BaMn4Sb2Si (P4/mmm) by r²SCAN → volumetric mass density 5.53 g/cm^3, atomisation energy per atom 3.59 eV/atom
vacancy-ordered double perovskite rubidium hexachlorostannate by a fit to the RPA's screening (on r²SCAN's bands) → inverse screening length 1.27 Å⁻¹
CoTa8Te (P4/nmm) by r²SCAN+rVV10 → heat of formation 0.0 eV/atom
ThNF (thorium nitride fluoride) (R-3m), gap: G0W0, wavelength: 589, thickness: 500 by an independent-particle absorption spectrum (r²SCAN, shifted to G0W0's gap) → Abbe number 27.9
Na4Se4Sn (P-421c) by r²SCAN+rVV10 → shear modulus 9.8 GPa, E 26 GPa
Fe2IrRh (Fm-3m) by r²SCAN → calculated band gap 0.0 eV
Al3CrO6 (R3) by r²SCAN (remark: the magnetic order is undecided) → largest site-resolved magnetic moment 2.42 μB, magnetization 0.40 T, magnetic energy difference ΔE = E_other − EFM (lowest-energy other order) 0.0 meV per magnetic atom
BaCuO2 (Pnma) by r²SCAN → magnetic moment 0.0 Bohr magnetons per atom
BaGeMg4Sb2 (P4/mmm) by HSEsol → calculated band gap 0.6 eV
AsFe6Ga3 (P-6m2) by r²SCAN → heat of formation 0.0 eV/atom
IPSr2 (R-3m) by HSEsol → magnetic moment 0.0 Bohr magnetons per atom
BaTiF6 (P42/mcm) by r²SCAN → volume 16 Å^3/atom